Calculated properties

## KTlCl$_2$(11-20) surface [R3m, rhombohedral], 10.8 Å film
HSE06 hybrid DFT results
electron affinity χ: 1.51 eV

## NaP$_2$SbS$_6$ [P2$_1$, monoclinic]
DD-RSH-CAM results
calculated largest spacing between adjacent energy levels near the Fermi level: 3.670 eV
calculated occupied-unoccupied gap: 3.670 eV

## Pt2AgZn2 [P4/mbm], (100) surface, 7.3 Å film
HSE06 hybrid DFT results
calculated band-gap energy: 0.00 eV

## Mn$_2$SnS$_4$ [Cmmm, orthorhombic], N$_{\mathrm{S}}$ center (5-fold site), 1 in 16
r2SCAN meta-GGA results
energy of substitution: 2.79 eV

## Ba$_2$AgSi(11-20) surface [R3m, rhombohedral], 4.6 Å film
r2SCAN meta-GGA results
remark: doubtful
N(E) within ~0.2 eV of E$_F$: 0.666 states/eV per atom

## MgCu4P2 [P42/mnm], (001) surface, 3.7 Å film
DFT (PBEsol) results
N(E) within ~0.2 eV of E$_F$: 0.179 states/eV per atom

## Zr$_3$Ta$_3$NiGe$_2$ [P-62m, hexagonal]
PET-OMat-S (machine-learned potential) results
bulk modulus B$_0$: 154 GPa

## RbCrSe$_2$ [R3m, rhombohedral]
PET-OMat-S (machine-learned potential) results
G$_{Hill}$: 25.12 GPa
VRH Young's modulus: 62.94 GPa
Poisson's ratio (Hill): 0.253
longitudinal sound velocity v$_l$ (polycrystalline): 3.961 km s⁻¹
polycrystalline transverse sound velocity: 2.278 km s⁻¹
Debye temperature from elastic wave velocities: 256.5 K

## Sc$_2$Se(100) surface [Pnma, orthorhombic], 10.8 Å film
DFT-LDA results
calculated band-gap energy: 0.00 eV

## U2Ni2In [P4/mbm], (100) surface, 11.2 Å film
DFT (PBEsol) results
remark: doubtful
E$_{vac}$ − E$_F$: 3.34 eV

## TiIrCo$_6$ [P4/mmm, tetragonal], neutral Vac$_{\mathrm{Co}}$ center (next to 8 Co and 4 Ti), 32-atom cell, from the pure elements
r2SCAN meta-GGA results
remark: doubtful
ΔE$_f$: 1.53 eV

## Cd4Sn4Se5STe2 [I4mm]
r2SCAN meta-GGA results
N(E) within ~0.4 eV of E$_F$: 0.148 states/eV per atom
mixing enthalpy with respect to P4mm Cd$_2$Sn$_2$Se$_3$Te and P4mm Cd$_2$Sn$_2$S$_3$Te: 3.552 meV atom⁻¹

## NiZn$_2$Al$_6$(10-10) surface [P-62m, hexagonal], 11.9 Å film
HSE06 hybrid DFT results
E$_{vac}$ − E$_F$: 4.46 eV

## CsRbBr$_2$F$_2$ [Cmcm, orthorhombic]
mBEEF results
remark: doubtful
m$_h$* (harmonic average over directions): 3.038 m_0

## K$_5$H$_3$F$_2$(010) surface [C2/m, monoclinic], 3.8 Å film
DFT (PBEsol) results
ionization potential (IP): 3.40 eV

## Fe$_2$CuAl$_3$, (110) thin film, about 8 Å thick
r2SCAN meta-GGA results
remark: doubtful
E$_{vac}$ − E$_F$: 4.51 eV